| Compound | Symmetry | Method | Atomic volume [A^3/atom] |
|---|---|---|---|
| Sn2SrCs2Se3S | No. 8 | PBEsol | 33 |
| SbNO | No. 9 | PET-MAD-S 1.6 (machine-learned potential) | 21 |